DFT results

Within PBEsol on HSE06 geometries, a Hf_Ge center in hexagonal GeO₂ (charge +1, spin 1/2, about C1 symmetry, nucleus: O with 1 Ge at 1.74 Å and 1 Hf at 1.90 Å, 3.05 Å from the atom with the most spin) is found to have an a_iso(¹⁷O) of -3.57 MHz, an axial component of the ¹⁷O hyperfine tensor, (A∥ − A_iso)/2 of -11.7 MHz, a ¹⁷O quadrupole coupling constant of -4.23 MHz and an integrated spin magnetization in the atom's Voronoi volume of 0.077 electrons.
The V_O–Be_Ga center in monoclinic Ga₂O₃ (charge 0, spin 1/2, on the Ga site with 4 O at a mean 1.84 Å and the O site with 3 Ga at a mean 1.91 Å, about Cs symmetry, nucleus: O with 4 Ga at 1.88 to 2.07 Å, 2.06 Å from the atom with the most spin) was studied in PBEsol on HSE06 geometries (remark: this charge is never the stable one), where its a_iso(¹⁷O) equals -128 MHz, its axial component of the ¹⁷O hyperfine tensor, (A∥ − A_iso)/2 equals -7.71 MHz, its ¹⁷O quadrupole coupling constant equals -2.63 MHz and its integrated spin magnetization in the atom's Voronoi volume equals 0.068 electrons.
Within PBEsol on HSE06 geometries, the O_N–Mn_Ga center in wurtzite GaN (charge +1, spin 2, about Cs symmetry, nucleus: O with 3 Ga at 1.99 to 2.00 Å and 1 Mn at 2.15 Å, part of the defect, 2.15 Å from the atom with the most spin) is found to have an a_iso(¹⁷O) of -13.2 MHz, an axial component of the ¹⁷O hyperfine tensor, (A∥ − A_iso)/2 of -1.95 MHz, a ¹⁷O quadrupole coupling constant of 2.15 MHz and an integrated spin magnetization in the atom's Voronoi volume of 0.092 electrons.
Within DD-PBE0 on HSE06 geometries, Ge on Y's site next to interstitial O in cubic Y2O3 (Ia-3) (charge 0, spin 1/2, on the Y site with 6 O at a mean 2.28 Å, about C1 symmetry, nucleus: O with 1 Ge at 1.81 Å and 3 Y at 2.33 to 2.44 Å, 4.92 Å from the atom with the most spin) (remark: this charge is never the stable one) is found to have an a_iso(¹⁷O) of -4.04 MHz, an axial component of the ¹⁷O hyperfine tensor, (A∥ − A_iso)/2 of -2.49 MHz, a ¹⁷O quadrupole coupling constant of -4.82 MHz and an integrated spin magnetization in the atom's Voronoi volume of 0.013 electrons.